## Cu3K2Se3 [P4/nmm]
r2SCAN+rVV10 results
modulus of rigidity: 17 GPa
Young's modulus (Y): 44 GPa

## TaGeAs [P4/nmm]
r²SCAN results
modulus of rigidity: 106 GPa
Young's modulus (Y): 261 GPa

## Mg5Zn3Se16 [R-3]
r²SCAN results
modulus of rigidity: 33 GPa
Young's modulus (Y): 83 GPa

## Y3SmO6 [Ia-3]
r²SCAN results
modulus of rigidity: 64 GPa
Young's modulus (Y): 168 GPa

## ZnCo7B4 [Amm2]
r²SCAN results
modulus of rigidity: 121 GPa
Young's modulus (Y): 312 GPa

## BaTiF6 [R-3m]
r2SCAN+rVV10 results
modulus of rigidity: 30 GPa
Young's modulus (Y): 77 GPa

## ordered OsGe0.75Si0.25 [R3]
r²SCAN results
modulus of rigidity: 76 GPa
Young's modulus (Y): 204 GPa

## paraelectric Al2BaO4
r2SCAN+rVV10 results
modulus of rigidity: 44 GPa
Young's modulus (Y): 114 GPa

## Ga12MgO19 [R-3]
r²SCAN results
modulus of rigidity: 84 GPa
Young's modulus (Y): 218 GPa

## Al4Na2O7 [P-1]
r²SCAN results
modulus of rigidity: 85 GPa
Young's modulus (Y): 210 GPa

## AlCrO4H2 [Pm]
r2SCAN+U results
modulus of rigidity: 134 GPa
Young's modulus (Y): 322 GPa

## Ta4SrO8 [Pmm2]
r²SCAN results
modulus of rigidity: 113 GPa
Young's modulus (Y): 282 GPa

## MoNdN3 [Pna2_1]
r²SCAN results
modulus of rigidity: 70 GPa
Young's modulus (Y): 183 GPa

## In3AuRh2Ti3Mg2 [I-4m2]
r²SCAN results
modulus of rigidity: 46 GPa
Young's modulus (Y): 122 GPa

## ZnCaSb2 [I4/mmm]
r²SCAN results
modulus of rigidity: 25 GPa
Young's modulus (Y): 64 GPa

## VMg3O4 [I4/mmm]
r2SCAN+U results
modulus of rigidity: 128 GPa
Young's modulus (Y): 307 GPa